{"formula": "orthorhombic Pt₃NiCo₄W₄Ti₄", "sg": "Immm, orthorhombic", "xc": "r²SCAN", "E_form [eV/atom]": -0.2}
{"formula": "orthorhombic Pt₂B", "sg": "Pnnm, orthorhombic", "case": "(010) face, 8.4 Å film", "xc": "r²SCAN+SOC", "calculated electronic band gap [eV]": 0.0}
{"formula": "rhombohedral ordered In₀.₇₅Ga₀.₂₅P", "sg": "R3m, rhombohedral", "case": "substitutional Sb impurity at the P site (Sb_P) (site 4 of 8), 1 in 24", "xc": "GGA-PBEsol", "ΔE_sub [eV]": 0.7}
{"formula": "Nb2CrFe3", "sg": "R-3m", "case": "Mo substituting for Cr, 1 in 4", "xc": "GGA-PBEsol", "electronic DOS in a window of about ±0.4 eV centered on the Fermi energy [states/eV per atom]": 1.321}
{"formula": "rock salt TaC", "sg": "Fm3̄m, cubic", "case": "substitutional Zn impurity at the Ta site (Zn_Ta), 1 in 27", "xc": "MACE-MPA-0 (machine-learned potential)", "ΔE_sub [eV]": 3.1}
{"formula": "Heusler Co₂MnGe", "case": "substitutional Pt impurity at the Ge site (Pt_Ge), 1 in 8", "xc": "r²SCAN+rVV10", "ΔE_sub [eV]": 1.2}
{"formula": "zinc-blende BeSe", "sg": "F-43m", "xc": "GGA-PBEsol", "electron effective mass m* [m0]": 0.34}
{"formula": "AlInSc", "case": "thin (112̄0)-oriented layer, about 14 Å thick, with Ga for the outermost Al", "xc": "HSE", "calculated electronic band gap [eV]": 0.0}